DFT results

With r²SCAN+rVV10, we obtain for Ru(EtCp)2 adsorbed on GaN(0001), with OH on three in four of the top Ga atoms and H2O on the rest (adsorbed without dissociation, 0.95/nm²) (remark: the slab has an unscreened polarization field; the surface is metastable, as it has a lower form) a shortest adsorbate-surface C(ads)···H(surf) contact (non-bonded) of 2.33 Å.